Calculated properties

At the DFT-r2SCAN level, CsNaSr2Cl6 (R3, no. 146) shows a r²SCAN energy gap without spin-orbit interaction of 5.81 eV.
At the DFT-r2SCAN level, ScCuIn (P-6m2, no. 187) shows a hyperbolic spectral bandwidth Δ(ħω) of 0.11 eV and an average interband contribution to Im(ε) in the 800–2500 nm range of 21.
According to DFT-HSE06, Cr(OH)3 (R-3, no. 148) has a calculated smallest direct gap of 4.40 eV.
At the DFT-r2SCAN level, Ca2OsO6 (P42/mnm) shows an E_coh with spin-orbit coupling of 5.28 eV atom⁻¹.
At the DFT-r2SCAN level, PbTh(AsO4)2 (C2/m, no. 12) shows an electron effective mass along an axis tilted 3 degrees from [101] of 0.75 m0, a conduction-band effective mass along b of 0.76 m0 and a me* along [10−1] of 3.2 m0.
At the DFT-r2SCAN level, YPd5As2 (Immm, no. 71) shows an ε′(633 nm) of -2.9 and an ε2 at 633 nm of 14.
At the DFT-r2SCAN level, BiPt2O4 (I41/a, no. 88) shows a hyperbolic spectral bandwidth Δ(ħω) of 0.90 eV and an average interband contribution to Im(ε) in the 800–2500 nm range of 9.9.
According to r²SCAN+rVV10, C10H18O6Zn (P21/c, no. 14) has an n-type DOS effective mass of 5.8 m0, an effective density of states in the conduction band at 300 K of 3.5e+20 cm⁻³, a CB1–CB2 separation of 0.00 eV, an effective mass (holes) of 20 m0, a valence band DOS mass of 16 m0 and an effective valence band density of states (300 K) of 1.6e+21 cm⁻³.